According to HSE06, CaSr3Ba2O6 [C2, No. 5] has a mixing enthalpy with respect to C2/m Sr5CaO6 and C2/m Ba5CaO6 of 18.50 meV per atom.